cubic Fe$_{11}$Si$_5$ (Pm$\bar{3}$m), indium-for-silicon substitution (site 3 of 3), 1-in-10 replacement by PET-OMat-S (machine-learned potential) → substitution energy 2.93 eV
tetragonal Ta$_4$AlGe (P4/mcc), titanium-for-tantalum substitution, 1-in-16 replacement by GGA-PBEsol → substitution energy -0.37 eV
SnGeSe$_2$, bismuth-for-selenium substitution (next to 2 Ge and 1 Sn) in a sheet, 1-in-16 replacement by LDA (remark: doubtful: it includes the strain energy of another functional's geometry) → substitution energy 1.35 eV
trigonal HfSnS$_2$Se$_2$ (P$\bar{3}$m1), antimony-for-tin substitution, 1-in-4 replacement by SevenNet-l3i5+D3(BJ) (machine-learned potential) → substitution energy 0.85 eV
trigonal Hf$_2$TiS$_4$Se$_2$ (P$\bar{3}$m1), bismuth-for-selenium substitution, 1-in-8 replacement by PET-MAD-S 1.6+D3(BJ) (machine-learned potential) → substitution energy 2.74 eV
monoclinic ZrTiSe$_4$ (P2/m), bismuth-for-titanium substitution, 1-in-4 replacement by r2SCAN+D3(BJ) → substitution energy 3.42 eV
Hf3Si (Pm-3n), Ta substituting for Hf, 1 in 24 by MACE-MPA-0 (machine-learned potential) → substitution energy -0.04 eV
hexagonal SrTa$_4$O$_{11}$ (P6$_3$22), sulfur-for-oxygen substitution (site 2 of 3), 1-in-22 replacement by r²SCAN → substitution energy 4.18 eV
hexagonal Mg$_2$Cu$_3$Zn (P6$_3$/mmc), lithium-for-zinc substitution, 1-in-6 replacement by r²SCAN → substitution energy 0.50 eV
rhombohedral SrB$_2$PtO$_6$ (R$\bar{3}$), aluminum-for-boron substitution, 1-in-8 replacement by MACE-MPA-0 (machine-learned potential) → substitution energy -0.76 eV
hexagonal BaCaS$_2$ (P6$_3$/mmc), lead-for-calcium substitution, 1-in-8 replacement by r²SCAN → substitution energy 3.53 eV
WCoGe (P31m), As substituting for Ge (9-fold site), 1 in 9 by GGA-PBEsol → substitution energy -0.41 eV
Ti$_2$AlN MAX phase, sodium-for-titanium substitution, 1-in-16 replacement by GGA-PBEsol → substitution energy 3.59 eV
reidite (ZrSiO4) (I41/a), Ga substituting for Si, 1 in 10 by r²SCAN → substitution energy 5.05 eV
WMo2Al8 (C2/m), Ga substituting for Al (next to 8 Al, 3 Mo and 1 W), 1 in 24 by HSE → substitution energy 0.26 eV
monoclinic CuWO$_3$F$_2$ (P2$_1$/m), silver-for-copper substitution, 1-in-4 replacement by r2SCAN+rVV10 → substitution energy 1.52 eV
GaAl3PAs3 (Amm2), Sn substituting for As (next to 4 Al), 1 in 18 by GGA-PBEsol (remark: doubtful: it relaxed to a cell whose proportions differ from the given one's by over 8%) → substitution energy 2.48 eV
monoclinic TaNb$_2$C$_3$ (C2/m), silicon-for-carbon substitution (site 1 of 2), 1-in-18 replacement by r²SCAN → substitution energy 3.51 eV
RbNbOBr4 (C2), K substituting for Rb, 1 in 4 by r2SCAN+D3(BJ) → substitution energy 0.07 eV
tetragonal Ir$_3$Zn (I4/mmm), gallium-for-zinc substitution, 1-in-8 replacement by PET-OMAD-S (machine-learned potential) → substitution energy -0.41 eV
Hf3ZrCN3 (Pm-3m), As substituting for N, 1 in 12 by GGA-PBEsol → substitution energy 5.25 eV
anatase titania, gold-for-titanium substitution, 1-in-10 replacement by LDA (remark: doubtful: it includes the strain energy of another functional's geometry) → substitution energy 11.24 eV
ferroelectric LiNbO3 (R3c), Ag substituting for Li, 1 in 8 by AM05 (remark: doubtful: it includes the strain energy of another functional's geometry) → substitution energy 4.05 eV
cubic ZrNi$_4$In (F$\bar{4}$3m), palladium-for-nickel substitution, 1-in-16 replacement by MACE-MPA-0 (machine-learned potential) → substitution energy -0.03 eV
Sr2Pt3AgGe4 (C222), In substituting for Ge (site 3 of 3), 1 in 12 by HSE → substitution energy 0.06 eV
hexagonal Y$_5$Si$_3$ (P6$_3$/mcm), niobium-for-silicon substitution, 1-in-12 replacement by r²SCAN → substitution energy 3.76 eV
hexagonal BaMgAu (P$\bar{6}$m2), lanthanum-for-barium substitution, 1-in-8 replacement by optB88-vdW (remark: doubtful: it includes the strain energy of another functional's geometry) → substitution energy 0.31 eV
monoclinic ZrTiTe$_4$ (P2/m), bismuth-for-zirconium substitution, 1-in-4 replacement by vdW-DF3-opt1 (remark: doubtful: it includes the strain energy of another functional's geometry) → substitution energy 2.80 eV
tetragonal Zr$_2$Pd$_9$Ge (P4/mmm), titanium-for-zirconium substitution, 1-in-4 replacement by TM (remark: doubtful: it includes the strain energy of another functional's geometry) → substitution energy 0.72 eV
monoclinic Ge$_5$Si (P2$_1$), tin-for-germanium substitution (site 2 of 5), 1-in-20 replacement by r2SCAN+SOC (remark: doubtful: it includes the strain energy of another functional's geometry) → substitution energy 0.41 eV
V4InC2As (P-6m2), Cr substituting for V (site 2 of 2), 1 in 16 by SevenNet-0 (machine-learned potential) → substitution energy 0.67 eV
orthorhombic CrFeIr$_2$ (Pmm2), molybdenum-for-chromium substitution, 1-in-8 replacement by r²SCAN (remark: doubtful: the cells may be in different spin or electronic states, so their differences needn't come from the stated change) → substitution energy -6.15 eV